r2SCAN+D3(BJ)-ATM predicts that the (11-20) surface of Zn4S3Te [R3m] (3.9 Å film) has a surface energy of 0.40 J/m². HSE06 hybrid DFT gives P-site S (S_P) (next to 2 Pd and 2 Si) in P3PdSi2 [Imm2] (on 1 of 15 sublattice sites) a substitution energy of 0.11 eV. r2SCAN meta-GGA predicts that SrAuP [P63/mmc] has a lattice constant a of 4.345 Å and a lattice constant c of 8.503 Å. DFT (PBEsol) predicts that NbNi8 [I4/mmm] has a volume of 11.0 Å³ per atom. HISS gives a (100) thin film of Co3Ru2 (approximately 11 Å thick, {211} in cubic notation) a calculated band gap of 0.00 eV. DFT (PBEsol) gives Ag5Au4 [I4/mmm] (remark: without LO-TO splitting) a highest zone-center phonon of 158 cm⁻¹. MS1 predicts that Sn-site Nb (Nb_Sn) in NaCl-type tin selenide (on 1 of 16 sublattice sites) (remark: doubtful: it includes the strain energy of another functional's geometry) has a substitution energy of 0.91 eV. HSE06 hybrid DFT gives the (100) facet of Al3As3In2P2 [Imm2] (slab thickness = 8.1 Å) a surface energy of 0.71 J/m².